HSE06 on r2SCAN geometries run on InGaZnO4 quenched into the amorphous state at 270 K ps⁻¹, Ga atom (bonded to 4 O at 1.78 to 1.87 Å), defect-free, melt-quenched sample 7 (remark: such values missed their lab check; a learned potential made the glass) finished: NQCC C_Q for Ga-71 = 17.7 MHz